compound	space group	system	functional	remark	result
ZrV2N3	R32	-	MACE-MPA-0 (machine-learned potential)	-	c44 99.03 GPa; VRH Poisson's ratio 0.283; v_L (polycrystal) 7.679 km s⁻¹; v_t (polycrystal) 4.224 km s⁻¹; Debye temperature derived from elastic moduli 654.8 K
Zn4BeS5	I-4m2	-	BEEF-vdW	-	conduction-band effective mass 0.21 mₑ
Sn3Zr2S10	P-3m1	-	LDA	-	m_h* (harmonic average over directions) 0.928 mₑ
MgScZr2	P4mm	-	PBEsol	-	orientation-averaged ρλ product 13.63 10⁻¹⁶ Ω m²; basal-plane ρλ 11.67 10⁻¹⁶ Ω m²; c-axis resistivity–mean free path product 20.55 10⁻¹⁶ Ω m²; VRH Poisson's ratio 0.304; v_L (polycrystal) 4.826 km s⁻¹; v_t (polycrystal) 2.561 km s⁻¹
InGaS3	Cmc21	-	r2SCAN+D3(BJ)	-	formation energy from the elements -0.9 eV per atom
ZnCd3Se3Te	Cm	external pressure of 3 GPa	HSE06	without LO-TO splitting	highest phonon wavenumber at q = 0 (without LO–TO splitting) 210 cm^-1
TaSrP2O8	C2/m	lattice fixed to that of SrVP2O8	r2SCAN+D3(BJ)-ATM	-	DOS within ~0.4 eV of E_F 0.334 states/eV per atom
Al3GaP3Sb	Cm	uniaxially strained by -1% along [010]	GFN1-xTB (tight binding)	without LO-TO splitting	highest phonon wavenumber at q = 0 (without LO–TO splitting) 405 cm^-1